[RPBE + defect scattering theory] Al8Mo3 (C2/m), V_Al-O_i pair, V_Al on Wyckoff 4i with nearest neighbor Al at 2.68 Å, β = 101° (remark: not checked against measurements; only the initial slope, as a whole at.% may add far less; may not be converged with the cell's size): Tr(Δρ0)/(3c) (c → 0) = 2070 μΩ cm per at.%
[r2SCAN + defect scattering theory] CoSi2 (Fm-3m), vacancy on the Co sublattice next to vanadium in an interstitial position, in a hole beside the vacant site (remark: not checked against measurements): dρ_0/dc (c → 0) = 20.5 μΩ cm per at.%